First-principles data

Crystal	Symmetry	Case	Functional	Remark	Result	expt.
orthorhombic Ga₄Cu₂YCa	Amm2	(110) face, 3.6 Å film	DFT-HSE06	-	calculated E_gap 0.0 eV	-
rhombohedral V₂SrBa₂O₈	R3̄m	neutral oxygen self-interstitial (Oᵢ), 26-atom cell	DFT-HSE06	-	displacement d_max of the most displaced host atom 0.173 Å	-
orthorhombic Sn₄Co	Ccce	-	DFT-r2SCAN	-	average volume per atom 23 A^3/atom	-
rhombohedral CoTlF₆	R3̄	zinc atom occupying a cobalt lattice site (Zn_Co), 1 in 4	DFT-r2SCAN	doubtful: the cell's symmetry or starting geometry may have kept it from a lower structure	ΔE_sub -0.4 eV	-
Cd2OS	P3m1	neutral Cd vacancy (next to 1 O), 36-atom cell	OFR2	doubtful	cell spin magnetic moment 0.499 μB; maximum spin magnetic moment on a single atom 0.090 μB	-
hexagonal PtY₃Mg₃Si₂	P6̄2m	(101̄0) face, 6.2 Å film	DFT-HSE06	doubtful: it includes the strain energy of another functional's geometry	surface energy σ 1.4 J/m^2	-
rhombohedral V₃Ta₄C₇	R3̄m	phosphorus atom occupying a carbon lattice site (P_C) (site 4 of 4), 4.76% P	DFT-PBEsol	-	density of states within about 0.4 eV of the Fermi energy 0.456 states/eV per atom	-
InCaBr₃	-	(010) slab, about 14 Å thick, with Ag for the outermost In	HISS+SOC	-	calculated minimum direct band gap 4.147 eV	-
V6WO12	R-3	(10-11) surface, 11.2 Å film	PET-OMat-S (machine-learned potential)	-	surface energy σ 1.1 J/m^2	-
tetragonal AlGa₄Ir	I4/mcm	-	DFT-PBEsol	-	elastic stiffness coefficient c33 237.2 GPa; elastic stiffness coefficient c44 15.90 GPa; Poisson's ratio νH in the Hill approximation 0.363	-
LiN3	R-3m	-	rSCAN	-	calculated width of the largest electronic gap close to EF 3.983 eV; calculated energy separation between the highest filled and lowest empty states 3.983 eV	-
rhombohedral Al₂GaNi₄Y	R3̄m	(101̄0) face, 4.6 Å film	DFT-PBEsol	-	surface energy σ 1.7 J/m^2	-
Sc4BiTe2Se	I4/mmm	-	DFT (LDA)	doubtful: it includes the strain energy of another functional's geometry	Sc₄BiTe₃–Sc₄BiSe₃ mixing energy (I4/mmm endmembers as reference) 15.67 meV per atom	-
L12 SnPd₃	Pm3̄m	ruthenium atom occupying a tin lattice site (Ru_Sn), 1 in 8	MS1	doubtful: it includes the strain energy of another functional's geometry	ΔE_sub 3.4 eV	-
tetragonal Au₄RhSc₅	P4/mmm	(110) face, 7.0 Å film	r2SCAN+SOC	-	vacuum work function 3.6 eV	-
monoclinic SnPb₃Se₂Te₂	Cm	(010) face, 4.4 Å film	DFT (LDA)	-	electron affinity χ 3.8 eV	-
tetragonal Ta₂Si (ditantalum silicide)	I4/mcm	hafnium atom occupying a tantalum lattice site (Hf_Ta), 1 in 16	DFT-PBEsol	-	ΔE_sub -0.2 eV	-
galena (PbS)	Fm-3m	Mg substituting for Pb, 1 in 16	DFT-HSE06	-	calculated width of the largest electronic gap close to EF 0.838 eV; calculated energy separation between the highest filled and lowest empty states 0.838 eV	undoped PbS (Fm-3m): band gap = 0.41 eV (bulk)
Fe2CoNi3	P-3m1	-	EAM (force field)	-	elastic stiffness coefficient c44 50.87 GPa; Poisson's ratio νH in the Hill approximation 0.331; longitudinal sound velocity vl (polycrystalline) 5.205 km/s; S-wave velocity of the polycrystalline material 2.615 km/s; ΘD (elastic) 390.8 K	-
monoclinic SnIn₂Au₆	C2/m	(010) face, 8.0 Å film	HISS	doubtful	density of states within about 0.2 eV of the Fermi energy 0.267 states/eV per atom	-
monoclinic MoTaS₃Se	Cm	fluorine atom occupying a sulfur lattice site (F_S) (site 1 of 3), 1 in 18	PET-MAD-S 1.6 (machine-learned potential)	doubtful: it includes the strain energy of another functional's geometry	ΔE_sub -2.0 eV	-
rhombohedral Al₂Ga₂Rh₃	R3̄m	(0001) face, 6.7 Å film	DFT-r2SCAN	-	surface energy σ 1.3 J/m^2	-
trigonal Co₂RhLa₆	P3̄1m	(101̄0) face, 12.1 Å film	HSEsol	-	vacuum work function 2.8 eV	-
tetragonal CoEuGe₃	I4mm	(100) face, 4.2 Å film	DFT-HSE06	-	calculated E_gap 0.0 eV	-